crystal & space group & system & method & remark & result \\
\hline
diamond cubic Si & - & Ga diffusing interstitially, path: the lowest for long-range travel, charge +1 & r2SCAN meta-GGA & this method missed its lab check & energy barrier to migration with the cell volume changed hydrostatically by -1.5% 1.345 eV; energy barrier to migration with the cell volume changed hydrostatically by +1.5% 1.295 eV; minimum hopping barrier among orientations at ε$_{biaxial}$ = -2% in the (001) plane 1.346 eV; minimum hopping barrier among orientations at ε$_{biaxial}$ = +2% in the (001) plane 1.258 eV; migration energy at -1% strain under uniaxial stress along [110], most favorable orientation 1.277 eV; migration energy at +1% strain under uniaxial stress along [110], most favorable orientation 1.253 eV \\
HfZrO4 & Pc & Ar migration by the interstitial mechanism, an ordered alloy, path: the lowest for long-range travel along one line, charge 0 & r2SCAN meta-GGA & depends on the cell's size; a rival form or path lies close; not checked against measurements & energy barrier to migration with the cell volume changed hydrostatically by -1.5% 1.546 eV; energy barrier to migration with the cell volume changed hydrostatically by +1.5% 1.555 eV; hopping barrier for (001) biaxial strain of -2% 1.274 eV; diffusion barrier under uniaxial [100] loading, strain -1% 1.500 eV; diffusion barrier under uniaxial [100] loading, strain +1% 1.632 eV \\